Calculated properties

a-SiC:H with 42 at.% H (modeled as Si40C44H60), reaction Si-C + CH3OH → Si-OCH3 + H-C of one molecule with one Si-C bond, at one 1.89 Å bond picked for a low product, with the attacked Si bonded to 4 C, and the leaving C to 1 H and 3 Si at angles of 84°, 113° and 116° to the bond, in the product by r2SCAN+rVV10 (remark: the glass is a bond-switching model) => Bader charge on the attacked Si atom 2.90 e, q_Bader(leaving C) -1.36 e, net Bader charge on the reacting molecule's O -1.41 e, net Bader charge on the transferring H 0.00 e
monoclinic ZrO2 (No. 14), point defect Y_Zr, charge +1, spin 1, about C1 symmetry, nucleus: O with 3 Zr at 2.07 to 2.14 Å, 5.01 Å from the atom with the most spin by r2SCAN on HSE06 geometries (remark: a lower, rearranged state exists) => ¹⁷O quadrupole coupling constant 1.05 MHz, ∫(ρ↑ − ρ↓) dV over the atom's Voronoi cell 0.039 electrons
bilayer of MoSiGeN4 (N-Ge-N-Mo-N-Si-N from the bottom) on MoSi2N4 in AbBcBbA BcCaCcB stacking, sites labeled bottom to top, uppercase for anions and lowercase for cations, strained to the same lattice parameter by rev-vdW-DF2 with spin-orbit coupling (remark: not checked against measurements) => energy of the valence band top at the Gamma point measured from the vacuum level above -4.795 eV, layer-projected weight of the valence band maximum (VBM) on layer 1 from the bottom 98 %, layer-projected weight of the valence band maximum (VBM) on layer 2 from the bottom 2 %, EC(K) − E_vac,top -3.946 eV, layer 1 contribution to the CBM (layers counted from the bottom) 0.00 %, layer 2 contribution to the CBM (layers counted from the bottom) 100 %
Ti2N (No. 136), V_N–S complex by PBEsol on rescaled r2SCAN geometries (remark: not checked against measurements; the lowest interstitial has a host atom off its site, which may take a high barrier to reach; in the undisturbed crystal it would dissolve less, bind to vacancies more strongly and perhaps move faster) => base-10 logarithm of the number of vacancies per host atom needed to bind half of the sulfur atoms at 100 °C -26.8, base-10 logarithm of the number of vacancies per host atom needed to bind half of the sulfur atoms at 400 °C -14.7, base-10 logarithm of the number of vacancies per host atom needed to bind half of the sulfur atoms at 800 °C -9.0
(2×1)-reconstructed Si(100) surface with each dimer atom capped by a single H, band of the antisymmetric stretch of H bonded to two B (the lower in wavenumber of 2 such; one mode per cell) at the reacting site after the step Si-H* + B2H6 → Si-B2H5* + H2, in-plane cell area of 1.2 nm² by r2SCAN+rVV10 (remark: the product may have lower forms) => harmonic frequency 1626 cm⁻¹, harmonic vibrational frequency upon H-to-D isotopic substitution 1187 cm⁻¹
transition state of the gas-phase ligand exchange Ti(CH3)CpCl2 + Al(CH3)3 → Ti(CH3)2CpCl + Al(CH3)2Cl, 2-step reaction in the singlet state, step 2 by ωB97X-D3(BJ) => r_Ti–Cl (bond cleaved in the reaction) 3.87 angstrom, MBO of the Ti–Cl bond that breaks in the reaction 0.03, r_Al–C (bond cleaved in the reaction) 2.41 angstrom, MBO of the Al–C bond that breaks in the reaction 0.26, distance between the Ti and C atoms that become bonded in the reaction 2.13 angstrom, Ti–C Mayer BO (bond made in the reaction) 0.94
zircon (ZrSiO4), point defect V_Zr, charge -1, spin 1/2, about C1 symmetry, nucleus: Zr with 8 O at 2.11 to 2.29 Å, 4.22 Å from the atom with the most spin by PBEsol on HSE06 geometries (remark: this charge is never the stable one; the state is in doubt) => quadrupole interaction constant eQV_zz/h for zirconium-91 -20.7 MHz, ∫(ρ↑ − ρ↓) dV over the atom's Voronoi cell 0.000 electrons
rearranged form of amorphous SiO2 with OH, after adsorbing 4.1 HF per nm², removal of one surface atom as H2O(g), 1.45 nm² cell by rev-vdW-DF2//r2SCAN+rVV10 (remark: not checked against measurements; a rebuilt layer, which a real surface needn't reach; an upper bound; one patch of a glass that a learned potential made) => lowest-energy removal cost among the sites examined, any ligands taken off the surface 0.80 eV
a Ga vacancy near the interface of Si3N4 on the polar faces of Al0.25Ga0.75N, 3.2 Å into the Al0.25Ga0.75N from interface 1, the metal face, (0001), of Al0.25Ga0.75N against Si3N4, at a site bonded to 4 N by HSE06 (remark: one site in one model; the defect moves or rebonds away from this site; this method missed its lab check; includes rebonding) => mass-weighted structural difference between the equilibrium geometries in charge states +3 and 0 12.4 amu^½ Å
adsorbed iodine atoms on the Al-terminated D0₂₃-ZrAl3(110) surface, in-plane cell area 1.47 nm² by rev-vdW-DF2 (remark: the surface itself rearranges; at best metastable in rev-vdW-DF2; may be far too high, as forms that rebuild the surface were set aside) => work function Φ at 7.5 nm⁻² 5.01 eV, mean Bader partial charge summed over each adsorbate, at 7.5 adsorbates per square nanometer -0.64 e
HfO2 (Pca21), Ta on Hf's site next to interstitial H, charge -3, C1 symmetry, atom: the defect's H, with 1 Ta, 2 Hf and 3 O as neighbours by r2SCAN => largest eigenvalue of the on-site force-constant matrix (all other atoms held fixed) 13.5 eV/Å², second-largest eigenvalue of the single-atom Hessian (all other atoms frozen) 6.37 eV/Å², lowest eigenvalue of the single-atom Hessian (all other atoms frozen) 1.94 eV/Å², harmonic zero-point energy difference (H minus D) 71 meV
gaseous Mo(PF3), name: (trifluorophosphine)molybdenum by binary-encounter-Bethe (BEB) theory on G0W0 levels//ωB97X-D3(BJ) (remark: not checked against measurements; a ground state's spin is unsure) => total electron-impact ionization cross section at 8 eV 0.353 Å², total electron-impact ionization cross section at 10 eV 1.57 Å², total electron-impact ionization cross section at 12 eV 2.70 Å², total electron-impact ionization cross section at 15 eV 4.21 Å², total electron-impact ionization cross section at 20 eV 6.65 Å², total electron-impact ionization cross section at 30 eV 10.2 Å²